We ran DFT-LDA on a rutile TiO2 supercell (8 formula units) containing 1 oxygen vacancy and 2 La substituting for Ti (minimum-energy arrangement among those tried, (110) film, biaxial in-plane strain = -2%, P1, ideal rutile coordinate system with a ≤ b) (remark: not checked against measurements; the rutile cell is probably only metastable; the rutile cell is partly reconstructed; for one orientation of the dopants; undoped rutile TiO2 comes out much too soft; includes local shifts around the defects) and found that its polar displacement parallel to a averaged over titanium sites is 0.044 Å, its mean Ti polar displacement ⟨ub⟩ is 0.026 Å, its average polar displacement of Ti along c is 0.014 Å and its P_ionic from formal oxidation states is 6.2 μC cm⁻².
When the reaction Si-H + CH3OH → Si-OCH3 + H2 of one molecule with one Si-H bond in SiN:H (amorphous, H content 20 at.%, model Si44N62H26) (at one 1.49 Å Si–H bond selected for a low product energy, attacked Si coordinated by 1 H and 3 N, leaving H by 1 Si) is calculated with r2SCAN on r2SCAN+rVV10 geometries (remark: not checked against measurements; the glass is a bond-switching model), the energy of the pre-reaction complex relative to the gas-phase molecule and the bare glass is -0.34 eV.
We ran HSE06-D3(BJ)//r2SCAN+rVV10 on the etch step *OH + *OH → *O + H2O(g) (H2O forming from OH and a neighbouring OH; once the site has reacted with 2 HF) on clean rutile TiO2(110) surface (1.15 nm^2 surface supercell) (remark: not checked against measurements; sensitive to the slab's thickness; the initial surface may have a lower form) and found that its energy change of reaction through to fully separated products is 2.14 eV and its reaction energy to the adsorbed products, before desorption is 0.55 eV.
We ran RPBE//rev-vdW-DF2 on the bond scission of adsorbed HCOOH that gives CHOH* and O* on ruthenium (0001) (remark: not checked against measurements) and found that its energy change of the surface reaction, each species adsorbed on its own is -0.15 eV.